Calculated properties

Crystal	Symmetry	Case	Method	Remark	Result
HfO₂:Al (Pca2₁, 6.25% cation-site substitution, 1.56% of O sites vacant for charge balance)	-	ε_biax = +1%, (111) film, one Hf₃₀Al₂O₆₃ SQS, monodomain, axes: 1 long, 3 along P (P = 0 in fluorite)	LDA	not checked against measurements	elastic constant C11 349 GPa; elastic constant C22 392 GPa; elastic constant C33 400 GPa; elastic constant C23 134 GPa; elastic constant C13 107 GPa; elastic constant C12 135 GPa
a-TiO₂ with a surface OH coverage of 4.1 per nm²	-	reaction O-H* + Ru(cymene)(chd) → O-Ru(chd)(cymene·H)* (Ru(cymene)(chd) = (1,3-cyclohexadiene)(p-cymene)ruthenium), supercell area of 1.46 nm²	HSE06-D3(BJ)//r2SCAN+rVV10	not checked against measurements; one patch of a glass that a learned potential made	reaction energy (from the separated reactants to the adsorbed products) -0.97 eV
iPrOH adsorbed on bare RuAl(110)	-	coverage 1.00 per nm², intact	rev-vdW-DF2	the same calculation in r2SCAN+rVV10 missed its lab check	adsorption energy (negative if bound) -0.87 eV
TiN (100), bare	-	bis(cyclopentadienyl)ruthenium adsorbed on a full inhibitor layer of acetic acid (bound by AcOH → C2H3O2* + ½ H2; 5.6 per nm²), less one molecule per cell,, lateral cell area 1.78 nm², under 10 Pa of gas	transition-state theory on r2SCAN+rVV10	not checked against measurements; with estimated vibrations	log10 of the equilibrium fractional coverage by the intact molecule, ignoring reactions (250 °C) -2.4
amorphous In-Ga mixed oxide with a molar In-to-Ga ratio of 3:1	-	O atom (bonded to 3 In at 2.02 to 2.07 Å), melt-quench model no. 4, without defects	LAK on r2SCAN geometries	such values missed their lab check; a learned potential made the glass	quadrupole coupling C_Q of ¹⁷O 5.41 MHz
P in place of one Si atom 4.5 Å below the Si-terminated hexagonal MoSi2(10-11) surface	-	-	rev-vdW-DF2	-	height of P above the clean surface's top atoms -4.53 Å; displacement of P from the lattice site 0.01 Å; distance from P to the nearest Mo 2.55 Å; distance from P to the nearest Si 2.60 Å; Bader charge of P -0.71 e; largest displacement of a host atom 0.06 Å
gas-phase reaction IrCl(OH)⁻ → IrCl + OH⁻	-	-	ωB97M-V//ωB97X-D3(BJ)	not checked against measurements	dissociation energy at 0 K 4.53 eV
Al(111) with 8.2 H/nm² on the terrace	-	etch step *AlH + *H → AlH2(g) (the Al is an adatom, and takes H from the terrace), cell area 1.10 nm²	transition-state theory on rev-vdW-DF2//r2SCAN+rVV10	not checked against measurements; the products lie above the transition state	log10 of the rate constant of crossing the barrier in s⁻¹ (25 °C) 10.5; log10 of the rate constant of crossing the barrier in s⁻¹ (250 °C) 11.8
silicon (Si)	-	substitutional C atom paired with a substitutional Pt atom, charge -1, Cs but nearly C3v symmetry, local vibrational mode: the 2nd highest of 2	r²SCAN	-	share of the mode's kinetic energy (on the defect's C) 0.79; share of the mode's kinetic energy (on a Si 1.93 Å from the defect's C, the higher in share of 2 such) 0.10; share of the mode's kinetic energy (on a Si 1.93 Å from the defect's C, the lower in share of 2 such) 0.09; angle of the motion from a ⟨110⟩ direction (for the defect's C) 2 degrees
a-In–Ga–Zn–O with cation ratio In:Ga:Zn = 3:1:1	-	O atom (bonded to 2 In, 1 Ga and 1 Zn; to 3 In and 1 Ga without the defect; 3.57 Å from the defect) at interstitial H (charge -1; as a hydroxyl; nearest metals Ga at 2.3 Å, In at 2.5 Å, In at 2.5 Å, In at 2.8 Å and Ga at 2.9 Å)	LAK on r2SCAN geometries	such values missed their lab check; a learned potential made the glass; it may ionize in a larger cell; metals trap two of the electrons, and in HSE06 such forms are almost never as stable as charge +1; includes a lasting rearrangement of the glass	quadrupole coupling C_Q of ¹⁷O 1.49 MHz
amorphous Ga-Zn oxide (Ga:Zn = 1:1)	-	O atom (neighbours Ga at 1.80 Å (which has 4 O), Ga at 1.86 Å (3 O), Zn at 2.03 Å (5 O); 3.07 Å from the defect) at an O vacancy (charge +1; the missing O was bonded to 2 Ga and 1 Zn; nearest metals Ga at 1.7 Å, Ga at 2.9 Å, Zn at 3.0 Å, Ga at 3.0 Å and Ga at 3.7 Å)	LAK on r2SCAN geometries	not checked against measurements; a learned potential made the glass; this form is never the stable one in HSE06	isotropic ¹⁷O hyperfine coupling -53.6 MHz; principal ¹⁷O hyperfine value (smallest in size) -44.2 MHz; principal ¹⁷O hyperfine value (middle in size) -44.4 MHz; principal ¹⁷O hyperfine value (largest in size) -72.3 MHz
iridium (Ir)	Fm3̄m, no. 225	intrinsic SF on (111), εzz = +3% (z ∥ plane normal), enthalpy at the corresponding fixed σzz	RPBE on r2SCAN geometries	not checked against measurements	fault energy 315 mJ/m²
methylated amorphous SiO2 (a model of SiOCH), with 2.8 Si-CH3 and 1.4 OH per nm²	-	reaction O-[C4H12NSi]* + Ru(acac)3 → O-Ru(acac)2* + [C4H12NSi]acac (Ru(acac)3 = tris(acetylacetonato)ruthenium) at a full inhibitor layer of bis(dimethylamino)dimethylsilane (bound by SiMe2(NMe2)2 + H* → SiC4H12N* + C2H7N; 0.7 per nm²), 1.45 nm² cell	HSE06-D3(BJ)//r2SCAN+rVV10	not checked against measurements; one patch of a glass that a learned potential made; the slab may have a lower form	reaction energy (from the separated reactants to the adsorbed products) 0.06 eV; reaction energy (from the separated reactants to the separated products) 1.75 eV
amorphous In-Ga-Zn oxide (In:Ga:Zn = 1:1:4)	-	In atom (bonded to 5 O at 2.08 to 2.23 Å), defect-free, quenched sample 1	r²SCAN	such values missed their lab check, which had only other elements; a learned potential made the glass	quadrupole coupling C_Q of ¹¹⁵In 163 MHz; field-gradient asymmetry η 0.87
Hf₀.₅Zr₀.₅O₂:Sr (Pca2₁, 6.25% cation-site substitution, 3.12% of O sites vacant for charge balance)	-	no applied stress, one SQS realization with cell contents Hf₁₅Zr₁₅Sr₂O₆₂	r2SCAN+rVV10	not checked against measurements	mean optical permittivity 4.77
rocksalt yttrium monoselenide	Fm3̄m, no. 225	r2SCAN-optimized geometry	r2SCAN+SOC	the lattice has imaginary phonons at 295 K in one or more functionals	ballistic conductance per area (across the (001) plane) 0.640 ×10¹⁵ S/m²; ballistic conductance per area (across the (110) plane) 0.709 ×10¹⁵ S/m²; ballistic conductance per area (across the (111) plane) 0.734 ×10¹⁵ S/m²
Pca2_1 HfO₂ (001) slab in vacuum (8 cation layers)	-	polar axis [001], 2 H₂O added to each side of the 26 Å² surface cell, positive and negative refer to the as-cut polarization	r2SCAN+rVV10	not checked against measurements; the film left that phase as it relaxed, and what it became depends on the search	excess stress per face along the cell's 5.01 Å edge (positive if tensile) -10.85 N/m; excess stress per face perpendicular to the cell's 5.01 Å edge (positive if tensile) -9.42 N/m; magnitude of the shear excess stress per face along the cell's 5.01 Å edge 0.04 N/m
Si(110) with an overlayer of SiO₂	-	O dangling bond (backed by one Si) (charge -1; 5.8 Å into the amorphous SiO2 from the interface; nearest its centre are O at 0.0 Å, Si at 1.6 Å and Si at 1.8 Å) in a stack	PBEsol on HSE06 geometries	atoms' shifts narrowly missed their lab check; one small model of the interface; atoms move off their sites	initial-state O 1s binding-energy shift caused by the defect (one atom 2.6 Å from the defect's centre) -0.87 eV; initial-state O 1s binding-energy shift caused by the defect (one atom 2.7 Å from the defect's centre) -0.85 eV; initial-state O 1s binding-energy shift caused by the defect (one atom 2.8 Å from the defect's centre) -0.51 eV; initial-state Si 2p binding-energy shift caused by the defect (one atom 3.6 Å from the defect's centre, the lower in value of 2 sorts there) -0.96 eV; initial-state Si 2p binding-energy shift caused by the defect (one atom 3.6 Å from the defect's centre, the higher in value of 2 sorts there) -0.76 eV; initial-state O 1s binding-energy shift caused by the defect (one atom 3.6 Å from the defect's centre) -2.06 eV
wurtzite GaN with Sc on 50% of the cation sites	-	(0001) film at 0% biaxial strain, one quasi-random Ga24Sc24N48 cell, single domain	r2SCAN+rVV10	this method missed its lab check	piezoelectric constant d33,f of a clamped film (along its normal) 18.40 pm/V
Ru(0001) with 8.9 F/nm² on the terrace	-	etch step *RuO + *F → RuOF(g) (the Ru is an adatom, and takes F from the terrace), cell area 1.01 nm²	rev-vdW-DF2//r2SCAN+rVV10	not checked against measurements; a structure isn't fully relaxed; its electronic state is in doubt; the open-shell product is less sure	desorption energy of the gaseous product 4.52 eV
wurtzite-structure AlN containing 4.17 at.% beryllium and 4.17 at.% germanium relative to total cations	-	no applied stress, one SQS realization with cell contents Al₄₄Be₂Ge₂N₄₈	LDA	the same calculation in r2SCAN+rVV10 missed its lab check	optical permittivity perpendicular to c 4.52; optical permittivity along c 4.74
propane adsorbed on bare Cu(111)	-	molecular adsorption, coverage 1.14 nm⁻²	r2SCAN+rVV10	-	shortest bond from adsorbate H to surface Cu 2.23 Å; largest change in C-H bond length on adsorption 0.014 Å
the gas-phase dissociative ionization e⁻ + Si2Br6 → SiBr3SiBr2⁺ + Br + 2 e⁻	-	parent molecule: hexabromodisilane	r2SCAN-D4//ωB97X-D3(BJ)	not checked against measurements	thermochemical threshold energy at 0 K 11.09 eV
gas-phase dissociation AlH(iPr) → AlH + iPr	-	-	PBE0-D3(BJ)//ωB97X-D3(BJ)	not checked against measurements	bond dissociation energy at 0 K 1.58 eV